First-principles data

CdSTe (Te fraction 0.375)/AlGaSb (Al fraction 0.375) interface, coherently strained to (110)-oriented GaSb; HSE06+SOC; valence-band offset (CdS<sub>0.625</sub>Te<sub>0.375</sub> minus Al<sub>0.375</sub>Ga<sub>0.625</sub>Sb) -1.128 eV; computed E<sub>g</sub>(CdS<sub>0.625</sub>Te<sub>0.375</sub>) 1.285 eV; computed E<sub>g</sub>(Al<sub>0.375</sub>Ga<sub>0.625</sub>Sb) 1.047 eV